Computed values

Cr4SiSe8 (F-43m, No. 216); HSE06 hybrid DFT; theoretical band gap: 0.76 eV
HfNb2Ru5B2 (Cmmm, No. 65); r2SCAN meta-GGA; mean interband ε2 from 800 to 2500 nm: 14